Calculated properties

Q: What does HSE12s give for triclinic Br1 Cl5 Cs2 Ga2 (space group P1, No. 1) (+2% biaxial strain in the (001) plane)?
A: The theoretical min. direct gap is 4.845 eV.